Computed values

## CH3CH2I(ads) → C2H5(ads) + I(ads) on Ru(0001) at an I precoverage of 4.9 nm⁻², A = 1.02 nm²
harmonic transition-state theory on rev-vdW-DF2 results
remark: this method missed its lab check on clean surfaces' barriers; any barrier to entering the layer is left out; further bonds break past the saddle
decadic logarithm of the reactive sticking coefficient at 300 °C in the absence of blocking by the layer: -0.2

## reaction Mo((CH3)3CN)2Cl2* → Mo((CH3)3CN)2Cl* + Cl* on Mo(110) precovered with 6.8 Cl per nm², A = 1.75 nm²
harmonic transition-state theory on optB88-vdW//rev-vdW-DF2 results
remark: the same calculation in rev-vdW-DF2 missed its lab check on clean surfaces' barriers; an earlier saddle may be higher; may be too fast, as any rise to the separated fragments isn't counted
decadic logarithm of the reactive sticking coefficient at 300 °C in the absence of blocking by the layer: 0.0

## the reaction HI* → H* + I* on Rh(111) precovered with 3.0 PF3 per nm², 1.01 nm² cell
harmonic transition-state theory on RPBE//rev-vdW-DF2 results
remark: any barrier to entering the layer is left out; the saddle is mainly another motion than the bond's breaking
decadic logarithm of the reactive sticking coefficient at 300 °C in the absence of blocking by the layer: -1.8

## step CH3OH* → CH2OH* + H* on hfac-precovered Ir(211) (1.6 hfac/nm²), 1.82 nm² cell, hfac: hexafluoroacetylacetonate
harmonic transition-state theory on r2SCAN+rVV10//rev-vdW-DF2 results
remark: the same calculation in rev-vdW-DF2 missed its lab check on clean surfaces' barriers; any barrier to entering the layer is left out
decadic logarithm of the reactive sticking coefficient at 300 °C in the absence of blocking by the layer: 0.0